First-principles data

At the r²SCAN level, orthorhombic CsU₂O₄F₅ in Cmcm shows an energy separation between the two highest valence bands of 0.00 eV.
According to r2SCAN+rVV10, hexagonal LaAu₃(CN)₆·3H₂O in P6₃/mcm has an energy separation between the two highest valence bands of 0.00 eV.
According to r2SCAN+rVV10, NaYTe2 in R-3m has an energy separation between the two highest valence bands of 0.00 eV.
At the r2SCAN+rVV10 level, LuOAt in P4/nmm shows an energy separation between the two highest valence bands of 0.00 eV.
At the r²SCAN level, NaYCr2O8 in I-4m2 shows an energy separation between the two highest valence bands of 0.07 eV.
According to r2SCAN+rVV10, monoclinic Sr₃O₂Cl₂ in C2/m has an energy separation between the two highest valence bands of 0.35 eV.
At the r2SCAN+rVV10 level, monoclinic KNa₃Al₄Se₆ in C2/m shows an energy separation between the two highest valence bands of 0.97 eV.
At the r²SCAN level, monoclinic La₂HfO₅ in C2/c shows an energy separation between the two highest valence bands of 0.00 eV.
At the r²SCAN level, monoclinic NdNbO₄ (neodymium niobate) in C2/c shows an energy separation between the two highest valence bands of 0.10 eV.
According to r2SCAN+rVV10, Tl2ThBr4Cl2 in C2/m has an energy separation between the two highest valence bands of 0.09 eV.
At the r²SCAN level, monoclinic LuAg(SO₄)₂ in P2₁/m shows an energy separation between the two highest valence bands of 0.00 eV.
According to r²SCAN, monoclinic NaBiMgS₃ in P2₁/m has an energy separation between the two highest valence bands of 0.21 eV.